Calculated properties

Compound; System; Method; Shortest distance from the molecule's C to the surface's Ti [Å]; Height of the precursor's In above the undisturbed layer's top heavy atom [Å]; Net Bader charge of the adsorbed molecule [e]
clean TiN(100) surface; "trimethylindium adsorbed on a full inhibitor layer of aniline (bound by aniline → C6H6N* + ½ H2; 4.5 per nm²), less one molecule per cell,, 1.78 nm² cell"; r2SCAN+rVV10; 2.65; -1.5; -0.01